formula & functional & equilibrium interface separation d_eq [Å] \\
\hline
Pb(001) on BaO-ended BaTiO3(001) (cubic perovskite structure) & r2SCAN+rVV10 & 3.53 \\